silanol-terminated SiO2(101) in the α-cristobalite structure, α_OH = 4.9 OH/nm² (single silanols only), reaction O-Si(nPr)Cl2* + H → O-SiCl2* + C3H8 (ligand's removal by a hydrogen atom; following O-H* + Si(nPr)Cl3 → O-Si(nPr)Cl2* + HCl; the grafted Si is bonded to one O of the surface), 1.63 nm² simulation cell | rev-vdW-DF2//r2SCAN+rVV10 (remark: not checked against measurements) | activation barrier (from the adsorbed state): 0.85 eV | transition-state energy (relative to the separated reactants): 0.83 eV | reverse barrier (from an intermediate): 1.69 eV | overall barrier (largest rise from any state to a later one, desorption included): 0.85 eV
clean Si(001)-2×1, reaction SiH3Cl(g) → SiH2Cl* + H* (dissociative adsorption) at facing atoms of two dimer rows (bare Si and bare Si), 2.36 nm² cell | r2SCAN+rVV10 (remark: this method missed its lab check on barriers) | activation barrier (from the adsorbed state): 0.06 eV | transition-state energy (relative to the separated reactants): -0.42 eV | reverse barrier: 1.46 eV | overall barrier (largest rise from any state to a later one): 0.06 eV